{"formula": "gas-phase ion-pair formation e⁻ + InBr3(NHMe2) → InBr3⁻ + HNMe2⁺ + e⁻", "xc": "B2GP-PLYP-D3(BJ)//ωB97X-D3(BJ)", "remark": "not checked against measurements", "thermochemical threshold energy at 0 K [eV]": 7.25}